DFT results

Task: estimate the DFT-r2SCAN result for Rh5La2B4 [Fmmm].
Answer: density of states within about 0.4 eV of the Fermi level 0.324 states/eV per atom

Q: What does DFT-HSE06 give for I substituting for S in Hf2S [P63/mmc] (1 in 8)?
A: The density of states within about 0.4 eV of the Fermi level is 0.385 states/eV per atom.

Q: What does OFR2 give for NiAs-type SnIr [P63/mmc]?
A: The density of states within about 0.4 eV of the Fermi level is 0.426 states/eV per atom.

Q: What does DFT-HSE06 give for Zn5Pd4Rh [P4/mmm]?
A: The density of states within about 0.4 eV of the Fermi level is 0.202 states/eV per atom.

Q: What does DFT-r2SCAN give for a neutral vacancy on the Zr sublattice (VZr) (3-fold site) in CuZr4C2N [R-3m] (supercell of 32 atoms)?
A: The density of states within about 0.4 eV of the Fermi level is 0.455 states/eV per atom.

Task: estimate the rVV10 result for Ta6S11Br [P31m] (closely spaced impurity pair).
Answer: density of states within about 0.4 eV of the Fermi level 0.558 states/eV per atom

Q: What does DFT-PBEsol give for Sc8FeRu3Pd4 [I4/mmm] (remark: doubtful)?
A: The density of states within about 0.4 eV of the Fermi level is 0.369 states/eV per atom.

Task: estimate the r²SCAN+SOC result for a neutral Li interstitial defect (Li_i) in MoW2ZrS8 [Cm] (supercell of 24 atoms) (remark: doubtful: the cells may differ in a second way, such as a distortion that only some of them made, so their differences needn't come from the stated change).
Answer: density of states within about 0.4 eV of the Fermi level 0.206 states/eV per atom

Q: What does r²SCAN+SOC give for a Cd dopant on an Y site (CdY) in YB6 [Pm-3m] (site fraction 1/8)?
A: The density of states within about 0.4 eV of the Fermi level is 0.130 states/eV per atom.

Task: estimate the r²SCAN+SOC result for a neutral F self-interstitial (F_i) in PdTlF3 [Pm-3m] (supercell of 40 atoms).
Answer: density of states within about 0.4 eV of the Fermi level 0.279 states/eV per atom

Task: estimate the DFT-r2SCAN result for a neutral Ni-on-Pd antisite defect (NiPd) (site 3 of 3) in NiPd3Si4 [Pm] (supercell of 32 atoms).
Answer: density of states within about 0.4 eV of the Fermi level 0.289 states/eV per atom

Task: estimate the SOGGA result for Ti substituting for Al in V3Al [Pm-3n] (1 in 8).
Answer: density of states within about 0.4 eV of the Fermi level 1.391 states/eV per atom and largest spin moment on one atom 0.000 μB

Task: estimate the DFT-r2SCAN result for a Cd dopant on an Au site (CdAu) in GaAu2Zr [Fm-3m] (site fraction 1/16).
Answer: density of states within about 0.4 eV of the Fermi level 0.357 states/eV per atom

Task: estimate the DFT-r2SCAN result for CoIr2Mn [P4/mmm] (remark: doubtful).
Answer: density of states within about 0.4 eV of the Fermi level 0.767 states/eV per atom, spin polarisation near the Fermi level 40.91 % and largest spin moment on one atom 3.510 μB

Task: estimate the DFT-r2SCAN result for a neutral vacancy on the Ag sublattice (VAg) (site 2 of 2) in SnAg2Sb [P21/m] (supercell of 32 atoms).
Answer: density of states within about 0.4 eV of the Fermi level 0.358 states/eV per atom

Task: estimate the DFT-r2SCAN result for a W dopant on an Au site (WAu) (next to 9 Au and 3 Sn) in zeta′-SnAu5 (site fraction 1/20).
Answer: density of states within about 0.4 eV of the Fermi level 0.350 states/eV per atom